{"compound": "tetragonal BaCu8Si4", "space_group": "#140", "method": "DFT-r2SCAN", "theoretical density [g/cm^3]": 6.76, "E_compound − E_competing phases [meV atom⁻¹]": -5, "cohesive energy Ec [eV per atom]": 4.22, "density of states at the Fermi energy [per eV per atom]": 0.17}
{"compound": "triclinic ordered Ga1.75Al0.25O3", "space_group": "#2", "system": "Ag at an interstitial site", "method": "the study of a defect (r2SCAN, against HSE06's band edges)", "defect formation energy at mid-gap under the most favorable growth conditions [eV]": 3.90, "formation energy of the interstitial with the Fermi level at midgap, referenced to the pure element [eV]": 3.90}
{"compound": "cubic ordered Mg0.25Cd0.75Te", "space_group": "#215", "method": "G0W0@r2SCAN, before the exciton", "computed G0W0 band gap without excitonic effects [eV]": 2.32}
{"compound": "In2SbP", "space_group": "I-42d", "method": "DFT-r2SCAN", "theoretical density [g/cm^3]": 5.28, "E_compound − E_competing phases [meV atom⁻¹]": 26, "cohesive energy Ec [eV per atom]": 2.97}